Simulation summary

* reaction Si3H8* → SiH3SiH2SiH2* + H* on Si-terminated IrSi(011) (axes b < a < c) precovered with 8.9 Cl per nm², 1.57 nm² cell: RPBE//rev-vdW-DF2 (remark: the saddle has no imaginary mode on a rigid slab; DFT didn't follow the whole path) transition-state energy relative to the separately adsorbed products 1.37 eV
* CH3CHCH2* → CH2CHCH2* + H* on Si-terminated PtSi(011) (b < a < c) with 15.8 Si nm⁻² preadsorbed, 1.58 nm² cell: rev-vdW-DF2 (remark: this method missed its lab check on clean surfaces' barriers; the surface itself rearranges; the layer rearranges into a lower form than its reference; an adsorbed state may be short-lived; the barrier may be too high, as the path starts above the reactants' lowest state; the search may have missed a lower arrangement of the layer) transition-state energy relative to the separately adsorbed products 1.84 eV
* the reaction CH4* → CH3* + H* on Si-terminated CoSi2(111) precovered with 5.4 CH3 per nm², 1.12 nm² cell: r2SCAN+rVV10//rev-vdW-DF2 (remark: the same calculation in rev-vdW-DF2 missed its lab check on clean surfaces' barriers; the surface itself rearranges; the layer rearranges into a lower form than its reference) transition-state energy relative to the separately adsorbed products 1.86 eV
* the reaction CH3CH2OH* → CH3CHOH* + H* on Ru(0001) precovered with 5.9 CH3 per nm², 1.02 nm² cell: RPBE//rev-vdW-DF2 transition-state energy relative to the separately adsorbed products 0.83 eV, apparent activation energy relative to the gas-phase reactant 1.47 eV
* Cl transfer to the surface (SiHCl3* → SiHCl2* + Cl*) on the Si-terminated Mo3Si(110) slab with a preadsorbed I layer of 5.9 atoms nm⁻², 1.35 nm² cell: rev-vdW-DF2 (remark: this method missed its lab check on clean surfaces' barriers; an adsorbed state may be short-lived; the layer rearranges into a higher form than its reference, and a lower one may exist; only an estimate, as no saddle converged) transition-state energy relative to the separately adsorbed products 0.34 eV
* the reaction SiHCl3* → SiHCl2* + Cl* on Si-terminated TaSi2(10-12) precovered with 7.9 CH3 per nm², 1.53 nm² cell: optB88-vdW//rev-vdW-DF2 (remark: the same calculation in rev-vdW-DF2 missed its lab check on clean surfaces' barriers; the surface itself rearranges; the layer rearranges into a higher form than its reference, and a lower one may exist; an adsorbed state may be short-lived; the layer has a lower arrangement that the search missed; the barrier may be too high, as the path starts above the reactants' lowest state; the barrier may be too low, as DFT didn't follow the whole path) transition-state energy relative to the separately adsorbed products 1.98 eV
* reaction Si2H6* + F* → SiH3SiH2* + HF* on Mo(321) precovered with 10.8 F per nm², 1.11 nm² cell: optB88-vdW//rev-vdW-DF2 (remark: the same calculation in rev-vdW-DF2 missed its lab check on clean surfaces' barriers; an adsorbed state may be short-lived; the barrier may be far too high, as the path may not begin at the reactant's lowest pose) transition-state energy relative to the separately adsorbed products 1.42 eV
* HI* → H* + I* step on Si-terminated NiSi2(111) carrying a preadsorbed iodine density of 6.9 per nm², 1.15 nm² cell: rev-vdW-DF2 (remark: this method missed its lab check on clean surfaces' barriers) transition-state energy relative to the separately adsorbed products 1.36 eV
* reaction CpH* → (Cp)* + H* on Ni-terminated δ-Ni2Si(100) (axes b < a < c) precovered with 15.3 Si per nm², 1.05 nm² cell: r2SCAN+rVV10//rev-vdW-DF2 (remark: the same calculation in rev-vdW-DF2 missed its lab check on clean surfaces' barriers; the surface itself rearranges) transition-state energy relative to the separately adsorbed products 0.93 eV
* reaction CO* → C* + O* on Si-terminated tetragonal WSi2(112) precovered with 14.5 Si per nm², 1.24 nm² cell: r2SCAN+rVV10//rev-vdW-DF2 (remark: the same calculation in rev-vdW-DF2 missed its lab check on clean surfaces' barriers; the surface itself rearranges; the layer rearranges into a lower form than its reference; an adsorbed state may be short-lived; the search may have missed a lower arrangement of the layer) transition-state energy relative to the separately adsorbed products 2.80 eV
* reaction Al(CH3)3* → Al(CH3)2* + CH3* on Al/Co-terminated CoAl(110) precovered with 6.6 CH3 per nm², 0.91 nm² cell: rev-vdW-DF2 (remark: this method missed its lab check on clean surfaces' barriers; the layer rearranges into a higher form than its reference, and a lower one may exist; an adsorbed state may be short-lived; only an estimate, as no saddle converged; DFT didn't follow the whole path) transition-state energy relative to the separately adsorbed products 1.62 eV
* elementary step CoCl2* → CoCl* + Cl* on CoSi(100) (Co/Si termination, Si precoverage 13.7 nm⁻²), 1.17 nm² cell: optB88-vdW//rev-vdW-DF2 (remark: the same calculation in rev-vdW-DF2 missed its lab check on clean surfaces' barriers; the surface itself rearranges; the layer rearranges into a higher form than its reference, and a lower one may exist; the saddle has no imaginary mode on a rigid slab) transition-state energy relative to the separately adsorbed products 0.80 eV
* reaction Al(CH3)3* → Al(CH3)2* + CH3* on Al-terminated RuAl(100) precovered with 2.5 acac per nm², 1.61 nm² cell, acac: acetylacetonate: optB88-vdW//rev-vdW-DF2 (remark: the same calculation in rev-vdW-DF2 missed its lab check on clean surfaces' barriers) transition-state energy relative to the separately adsorbed products 1.29 eV
* the reaction SiH3Cl* → SiH3* + Cl* on Ru/Si-terminated CsCl-type RuSi(110) precovered with 7.2 Cl per nm², 0.97 nm² cell: rev-vdW-DF2 (remark: this method missed its lab check on clean surfaces' barriers; the saddle has no imaginary mode on a rigid slab; the surface itself rearranges; the layer rearranges into a higher form than its reference, and a lower one may exist) transition-state energy relative to the separately adsorbed products 0.53 eV, apparent activation energy relative to the gas-phase reactant 0.08 eV, ΔΔE_TS (covered − clean, each vs. gas phase) 0.96 eV
* the reaction Ti(N(CH3)2)2Cl2* → Ti(N(CH3)2)2Cl* + Cl* on Al-terminated Al3Ti(110) precovered with 8.6 C per nm², 1.4 nm² cell: rev-vdW-DF2 (remark: this method missed its lab check on clean surfaces' barriers; the surface itself rearranges; the layer rearranges into a higher form than its reference, and a lower one may exist; an adsorbed state may be short-lived; the layer rearranges into a lower form than its reference; the layer has a lower arrangement that the search missed; the barrier may be too high, as the path starts above the reactants' lowest state; counts from the reactant's rearranged layer; may include a further rebuilding of the surface; the barrier may be too low, as DFT didn't follow the whole path) transition-state energy relative to the separately adsorbed products 1.42 eV
* decomposition of SiH3Cl* to SiH3* + Cl* over Ni/Si-terminated NiSi(111) in the presence of coadsorbed CO (8.6 nm⁻²), 1.16 nm² cell: rev-vdW-DF2 (remark: this method missed its lab check on clean surfaces' barriers; the surface itself rearranges; the layer rearranges into a higher form than its reference, and a lower one may exist; the barrier may be too high, as the path starts above the reactants' lowest state) transition-state energy relative to the separately adsorbed products 2.46 eV